Simulation summary

| compound | space group | case | functional | remark | result |
|---|---|---|---|---|---|
| carbon-depositing step CH2C* → CH2* + C* on the (100) face of rhodium | - | - | rev-vdW-DF2 | not checked against measurements | ΔE of reaction with adsorbates at infinite separation -0.23 eV |
| Ni(CH2CHCH2)2* dissociation into Ni(CH2CHCH2)(CH2CHCH)* and H* on Si-terminated NiSi2(111) with 7.8 preadsorbed Cl atoms per nm² | - | periodic surface cell of 1.15 square nanometres | RPBE//rev-vdW-DF2 | it may split as it lands; the surface itself rearranges; the layer rearranges into a higher form than its reference, and a lower one may exist | activation energy (E_a) relative to the adsorbed reactant state 3.30 eV |
| CH2NCHCH* → CHCHN* + CH2* on Al-terminated Ni2Al3(10-11) | - | - | optB88-vdW//rev-vdW-DF2 | not checked against measurements | ΔE of reaction with adsorbates at infinite separation -0.86 eV |
| 4H-SiC | - | (S_C–V_Si) defect complex, lowest formation energy configuration for each q | HSE06 | the spin is unsure; its two charges lie on unlike sites or axes; not checked against measurements | CTL (+1/0) referenced to the valence band edge, cell volume changed hydrostatically by -1.5% 1.322 eV; CTL (+1/0) referenced to the valence band edge, cell volume changed hydrostatically by +1.5% 1.356 eV; Fermi level above E_V at which the stable charge state changes between +1 and 0, with -2% biaxial strain in the (001) plane 1.267 eV; Fermi level above E_V at which the stable charge state changes between +1 and 0, with +2% biaxial strain in the (001) plane 1.187 eV; defect level E(+1/0) − E_v in the most stable orientation, uniaxially stressed along [100] to -1% strain 1.290 eV; defect level E(+1/0) − E_v in the most stable orientation, uniaxially stressed along [100] to +1% strain 1.321 eV |
| rutile TiO2 | P42/mnm | vacancy of Ti, net spin 1 μB at charge -3 and 0 μB at charge -4 | HSE06 | one charge is never the lowest (negative U); an unsure charge correction; depends on the cell's size; such energies were too low in their lab check | vertical photoluminescence energy for electron capture at charge -3 1.51 eV |
| reaction TaCp2* + H* → Ta(Cp)* + CpH* on Si-terminated TaSi2(10-12) | - | - | rev-vdW-DF2 | this method missed its lab check; the saddle is only one stage's, and another may be higher; the barrier may be far too high, as the path may not begin at the reactant's lowest pose; DFT didn't follow the whole path | E_a relative to separately adsorbed reactants 1.05 eV |
| (101) surface of α-cristobalite SiO2 with a single-silanol density of 4.9 nm⁻² | - | C atom (in a molecule with no bond to the surface; bonded to 4 C) of intact adsorbed dicobalt hexacarbonyl tert-butylacetylene, coverage 0.61 × 10¹⁴ cm⁻² | HSE06 ΔSCF on r²SCAN+rVV10 geometries | not checked against measurements | core-level C 1s binding-energy shift (relative to C bonded to 4 C in gaseous CCTBA) -0.45 eV |
| the reaction Ti(N(CH3)2)2Cl2* → Ti(N(CH3)2)2Cl* + Cl* on Al-terminated γ-TiAl(110) precovered with 3.7 CH3CH(CH2)CH3 per nm² | - | 1.37 nm² cell | r²SCAN+rVV10//rev-vdW-DF2 | the same calculation in rev-vdW-DF2 missed its lab check on clean surfaces' barriers; the surface itself rearranges; the energy of spin polarization is rev-vdW-DF2's; the layer rearranges into a higher form than its reference, and a lower one may exist; may include a further rebuilding of the surface; getting through the layer probably has a higher barrier; the slab's lower magnetic state isn't used | activation energy (E_a) relative to the adsorbed reactant state 1.74 eV; transition-state level on the energy profile, with the gas-phase reactant as zero 1.18 eV |
| in-plane P diffusion along the coincidence interface between Cu(111) and Si-terminated 3C-SiC(111) | - | commensurate 13:9 interface supercell, rotated 13.9°, SiC strained -1.4%/-1.4% | r2SCAN | this method missed its lab check; an idealized interface | ΔE_sub of P relative to the most stable P state there 0.00 eV; energy of the P_Cu–V_Cu pair relative to the most stable P state there 0.83 eV; E(P interstitial or interstitialcy) − E(most stable P state there) 2.11 eV |
| fivefold-coordinated site on GaF3(01-12) | - | ligand transfer F* + SiCl(CH3)3 → Cl* + SiF(CH3)3, which hands Cl to a top Ga atom (originally bonded to 5 F), in-plane supercell area: 2.01 nm2 | RPBE//r²SCAN+rVV10 | not checked against measurements; the ligand ends on another atom | ΔE_rxn (separated reactants → separated products) -0.47 eV; desorption energy of the product molecule -0.44 eV |
| molybdenite (MoS2) | P6_3/mmc | (Ta_Mo–H_i) defect complex, 2H polytype, at the measured lattice, charge 0, atom: Ta with 1 H at 1.92 Å and 6 S at 2.42 to 2.47 Å, part of the defect | r2SCAN | - | ground-state Bader charge of Ta 1.78 e |
| cubic TiN | Fm-3m | random substitution of titanium by tantalum, mean over directions with stationary atoms, defect-to-lattice-site ratio 2.9:100, or 6% of the titanium positions | r²SCAN + Kubo-Greenwood on PBEsol geometries | the extrapolation to zero broadening is over 20% unsure; spin-orbit coupling, which is left out, could raise it | electrical resistivity in the T → 0 limit 1.5 μΩ cm; residual electrical resistivity normalized by defect concentration 0.52 μΩ cm per % of sites |
| zinc-blende SiGe | - | point defect Pd_Si, an ordered alloy, charge -1, spin 1/2, about C1 symmetry, nucleus: Ge with 3 Si at 2.38 to 2.41 Å and 1 Pd at 2.42 Å, 2.42 Å from the atom with the most spin | PBEsol on HSE06 geometries | not the lowest state that a search found; the ground state is unsure; sensitive to the k-mesh; rough, as it's sensitive to the k-mesh; the isotropic part lacks core polarization | ⁷³Ge Fermi contact hyperfine interaction -33.8 MHz; ⁷³Ge dipolar hyperfine constant T (A∥ = a_iso + 2T) -4.66 MHz |
| ZrN | Fm-3m | in tension along [110], other stresses relaxed | PBEsol | past the first instability in r2SCAN | tensile Cauchy stress σ at a strain of 37.5% 49.4 GPa; tensile Cauchy stress σ at a strain of 40% 48.9 GPa; tensile Cauchy stress σ at a strain of 42.5% 48.1 GPa |
| O vacancy near the interface of SiO2 on relaxed Si0.25Ge0.75(001) | - | 3.1 Å from interface 1 in a-SiO2, coordinated by 2 Si | r2SCAN | one site in one model; shallow levels aren't counted | q (E_VBM ≤ E_F ≤ E_CBM, Si0.25Ge0.75) 0.00 e |
| gaseous SiCl3(NHtBu) | - | name: (tert-butylamino)trichlorosilane | binary-encounter-Bethe (BEB) theory on G0W0 levels//ωB97X-D3(BJ) | this method missed its lab check | maximum total EI cross section 26.5 Å² |